Simulation summary

Compound & Symmetry & Functional & ΔE$_f$ [eV per atom] \\
\hline
HfZrMnIr & F-43m & DFT-r2SCAN & -0.55 \\
OsCs$_2$F$_6$ & #164 & DFT-r2SCAN & -2.54 \\
RbVCl6 & C2/m & r2SCAN+rVV10 & -1.53 \\
GaPdSc$_3$ & #63 & DFT-r2SCAN & -0.62 \\
Ho$_2$SmCeN$_4$ & #10 & DFT-r2SCAN & -1.87 \\
TiLa$_2$N$_3$ & #15 & DFT-r2SCAN & -1.65 \\
SnGeS2 & Pm & r2SCAN+rVV10 & -0.36 \\
Sn$_2$PdMg & #11 & DFT-r2SCAN & -0.32 \\
Y$_4$As$_3$Se & #139 & DFT-r2SCAN & -1.93 \\
NiBSe3 & C2/m & r2SCAN+rVV10 & -0.28 \\
CuAgRb$_2$Br$_5$ & #36 & r2SCAN+U+rVV10 & -1.10 \\
Ir2ZrGe & Cmcm & DFT-r2SCAN & -0.75 \\
HgSrOSe & #186 & DFT-r2SCAN & -1.56 \\
Co$_4$TaTi$_5$ & #123 & DFT-r2SCAN & -0.31 \\
Ca2LaMg & P4mm & DFT-r2SCAN & -0.02 \\
Ni2In-type FeMnGe & - & DFT-r2SCAN & -0.07 \\
CaAu7Ga2Sn2 & Cmmm & DFT-r2SCAN & -0.22 \\
SrRa$_5$O$_6$ & #12 & DFT-r2SCAN & -2.58 \\
GaCa$_4$Sb & #123 & DFT-r2SCAN & -0.72 \\
C$_{14}$H$_{18}$Co$_2$N$_2$O$_{14}$ & #2 & r2SCAN+U+rVV10 & -0.72 \\
NpYLi$_2$S$_4$ & #10 & DFT-r2SCAN & -2.00 \\
AlCaRbTe$_3$ & #63 & r2SCAN+rVV10 & -1.25 \\
In & #64 & DFT-r2SCAN & -0.02 \\
ScTlLiBr$_5$ & #15 & r2SCAN+rVV10 & -1.62 \\